Computed values

CdIrF6 in #148 / SevenNet-l3i5 (machine-learned potential) / lowest Γ-point phonon frequency excluding acoustic modes (imaginary reported as negative) 79.18 cm⁻¹
AlBN2 in #160 / DFT (PBEsol) / computed minimum vertical band gap 3.639 eV